monoclinic hafnium oxide, complex formed by a Hf vacancy and a Si substitutional on Hf, charge -3, C1 symmetry, local vibrational mode: the 3rd highest of 3, mainly a stretch of O-Si; RPBE at r2SCAN's lattice (remark: its lab check passed, but had no case like this; may lie within the host's longitudinal optical band); ν_harm: 838 cm^-1
hydroxylated α-cristobalite SiO2(101) (single silanols, 4.9 OH/nm²), band of the rock of NH2 bonded to N (mixed with the bend of NH bonded to Mo and N; one mode per cell) at the reacting site after the step O-MoCl4* + N2H4 → O-MoCl3(NHNH2)* + HCl (earlier: MoCl5 binds at O-H and loses Cl as HCl), lateral cell size 1.6 nm²; r2SCAN+rVV10 (remark: such values missed their lab check in r2SCAN+rVV10; the product may have lower forms); ν̃_harm: 1221 cm^-1; harmonic vibrational frequency upon H-to-D isotopic substitution: 890 cm^-1
otherwise H-passivated Si(001)-(2×1) surface, band of the symmetric Ge-Si stretch of Si bonded to two Cl and two Ge (mixed with the symmetric Si-Cl stretch of Cl bonded to Si; one mode per cell) at the reacting site after the step SiCl2(g) → SiCl2* (at the two atoms of one dimer (bare Ge and bare Ge)), lateral cell size 2.4 nm²; r2SCAN+rVV10 (remark: the product may have lower forms; less sure, as it couples to atoms that were held); ν̃_harm: 304 cm^-1
anatase titanium dioxide (I4_1/amd, tetragonal), complex formed by the H interstitial and a Mg substitutional on Ti, charge -1, C1 but nearly Cs symmetry, local vibrational mode: the 2nd highest of 2, a bend or wag of H across its bond to O; DFT (r2SCAN); ν_harm: 967 cm^-1; harmonic wavenumber after ¹⁶O → ¹⁸O isotopic substitution of one oxygen atom 0.97 Å from the defect's hydrogen: 965 cm^-1
pristine Ru(0001), band of the torsion of CH3 bonded to three Ru (mixed with the rock of CH3 bonded to three Ru; one mode per cell) at the reacting site after the step SiMe3* → SiMe2* + Me* (earlier: SiMe3(NMe2) dissociates at its bond to NMe2), lateral cell size 1.0 nm²; r2SCAN+rVV10 (remark: such values missed their lab check in r2SCAN+rVV10; the product may have lower forms); ν̃_harm: 482 cm^-1; harmonic vibrational frequency upon H-to-D isotopic substitution: 341 cm^-1
bare Ir(111), band of the skeletal bend at CH bonded to two C and Ru (the higher in wavenumber of 2 such; one mode per cell) at the reacting site after the step Ru(EtCp)2 → C14H17Ru* + H* (Ru(EtCp)2 dissociates at a C-H bond of an ethyl's CH3), 1.0 nm² cell; rev-vdW-DF2 (remark: such values missed their lab check in r2SCAN+rVV10; the product may have lower forms); ν̃_harm: 886 cm^-1
zinc-blende indium phosphide (F-43m, cubic), complex formed by a Mg substitutional on In and a Be substitutional on In, charge 0, Cs symmetry, local vibrational mode: the 3rd highest of 11 found about its light atoms; HSE06 at r2SCAN's lattice (remark: the defect has a further local mode, which wasn't calculated; further local modes may be missing); harmonic vibrational frequency (64-site supercell, single k-point): 398 cm^-1
wurtzite AlN (P63mc), B on Al's site next to Li on Al's site, charge -2, C1 symmetry, local vibrational mode: the only one, mainly a stretch of N-B; HSE06 at r2SCAN's lattice (remark: may lie within the host's longitudinal optical band); ν_harm: 924 cm^-1
pristine Mo(110), band of the antisymmetric deformation of CH3 bonded to Mo and Si (mixed with the umbrella of CH3 bonded to Mo and Si; the lower in wavenumber of 2 such; one mode per cell) at the reacting site before the step Cl* + SiMe3* → SiMe3Cl (earlier: SiMe3Cl dissociates at its bond to Cl), lateral cell size 1.1 nm²; DFT-PBEsol (remark: such values missed their lab check in r2SCAN+rVV10); ν̃_harm: 1214 cm^-1
hexagonal gallium nitride, complex formed by a Ga vacancy and an Al substitutional on Ga, charge -3, C1 symmetry, local vibrational mode: the 3rd highest of 5 found about its light atoms, in a phonon gap; DFT (r2SCAN) (remark: its lab check passed, but had no case like this); ν_harm: 464 cm^-1; ν̃_harm (¹⁴N → ¹⁵N at an N 1.79 Å from the defect Al): 459 cm^-1
OH-terminated α-Al2O3(0001) with 15.3 bridging OH nm⁻², band of the bend of OH bonded to two Al (the highest in wavenumber of 3 such; one mode per cell) at the reacting site after the step O-H* + O-Hf(OH)3* → (O)2Hf(OH)2* + H2O (earlier: HfCl4 binds at O-H and loses Cl as HCl, then H2O replaces the grafted group's Cl with OH, releasing HCl (three times)), lateral cell size 1.4 nm²; r2SCAN+rVV10 (remark: such values missed their lab check in r2SCAN+rVV10; the product may have lower forms); ν̃_harm: 1002 cm^-1; harmonic vibrational frequency upon H-to-D isotopic substitution: 734 cm^-1
p(2×2) buckled-dimer reconstruction of clean Ge(100), band of the Mo-Cl stretch of Cl bonded to Mo (one mode per cell) at the reacting site before the step MoO2Cl* → MoO2* + Cl* (earlier: MoO2Cl2 dissociates at its bond to Cl), lateral cell size 1.3 nm²; rev-vdW-DF2; ν̃_harm: 391 cm^-1